Q: What does HSE06-D3(BJ) on r²SCAN+rVV10 geometries give for a single H2O molecule on free-standing 1L h-BN with a triangular N-centred four-atom vacancy whose 6 edge atoms are replaced by O (at the transition state for passing through)?
A: The calculated gap between the filled and empty levels at Γ (in a periodic sheet of 68 atoms) is 5.36 eV.

Task: estimate the HSE06-D3(BJ) on r²SCAN+rVV10 geometries result for one CO2 molecule on a defect-free, unsupported hexagonal SiO2 bilayer membrane (at the transition state for passing through).
Answer: calculated gap between the filled and empty levels at Γ (in a periodic sheet of 84 atoms) 7.35 eV